First-principles data

Q: What does MACE-MPA-0 (machine-learned potential) give for In$_{3}$GaN$_{3}$Sb (Pmm2)?
A: The volume is 18.1 Å³ per atom.

Task: estimate the PET-OMAD-S (machine-learned potential) result for SiC$_{3}$ (P31m).
Answer: shear modulus (Hill average) 245.4 GPa, Young's modulus (Hill average) 571.8 GPa, highest zone-centre vibration of the computed cell 1094 cm⁻¹, energy of mixing from Si and C in the P63/mmc structure 264.3 meV/atom, Poisson's ratio (Hill average) 0.165 and Vickers hardness (empirical estimate) 37.05 GPa

Q: What does HSE06 hybrid DFT give for BaGeP (P-6m2)?
A: The theoretical band gap is 0.00 eV.

Q: What does PET-OMAD-S (machine-learned potential) give for rock-salt sodium hydride?
A: The shear modulus (Hill average) is 18.23 GPa, the Young's modulus (Hill average) is 42.99 GPa, the elastic constant C11 is 45.46 GPa, the elastic constant C12 is 10.75 GPa, the elastic constant C44 is 18.84 GPa and the highest zone-centre vibration of the computed cell is 833.9 cm⁻¹.

Q: What does PET-OMat-S (machine-learned potential) give for MnGa (Cmcm) (+1.2% shear strain between [100] and [010]) (remark: without LO-TO splitting)?
A: The top optical phonon is 264 cm⁻¹.

Q: What does DFT (PBEsol) give for HfZrCo$_{2}$Zn (Imm2) (+0.75% uniaxial strain along [010])?
A: The lowest optical phonon at the zone centre (negative if imaginary) is 135.1 cm⁻¹.

Q: What does evGW0@r2SCAN give for In2Si4O11 (P-1)?
A: The theoretical smallest direct gap is 5.295 eV.

Task: estimate the MACE-MPA-0 (machine-learned potential) result for Lu$_{3}$ScB$_{8}$ (P6/mmm) (+1% biaxial strain in the (11-20) plane).
Answer: volume 11.0 Å³ per atom

Task: estimate the HISS+SOC result for ordered HgS$_{0.75}$Te$_{0.25}$ (R3m).
Answer: theoretical band gap 0.00 eV

Task: estimate the PET-OMAD-S (machine-learned potential) result for InGa$_{2}$Al$_{3}$P$_{6}$ (P3m1).
Answer: elastic constant C44 32.65 GPa, Poisson's ratio (Hill average) 0.285, Vickers hardness (empirical estimate) 5.882 GPa, longitudinal speed of sound in a polycrystal 6.162 km/s, transverse speed of sound in a polycrystal 3.379 km/s and elastic Debye temperature 405.6 K

Task: estimate the r2SCAN meta-GGA result for Cs$_{2}$La$_{2}$SSe$_{3}$ (P3m1) (+1.5% biaxial strain in the (0001) plane, other dimensions held).
Answer: theoretical smallest direct gap 2.962 eV

Task: estimate the BLYP result for CsGaS$_{2}$ (C2) (remark: doubtful: it includes the strain energy of another functional's geometry).
Answer: energy of formation -1.07 eV per atom

Task: estimate the HSE06+D3 result for BiSCl (P3m1).
Answer: lowest optical phonon at the zone centre (negative if imaginary) 95.51 cm⁻¹

Task: estimate the HSE06 hybrid DFT result for bismuth oxytelluride (Bi$_{2}$O$_{2}$Te) (I4/mmm) (+1.6% biaxial strain in the (001) plane).
Answer: lowest optical phonon at the zone centre (negative if imaginary) -36.91 cm⁻¹

Q: What does r2SCAN+SOC give for LaTiIr2Ga (I-4m2)?
A: The volume is 19.3 Å³ per atom.

Q: What does SevenNet-l3i5 (machine-learned potential) give for barium orthogermanate (Ba$_{2}$GeO$_{4}$) (Ama2)?
A: The lowest optical phonon at the zone centre (negative if imaginary) is 54.00 cm⁻¹.